CoNiGeSi [P21], -1.5% biaxial strain in the (100) plane, other dimensions held / MS2 (remark: doubtful: it includes the strain energy of another functional's geometry) / energy relative to the unstrained cell: -14.48 meV/atom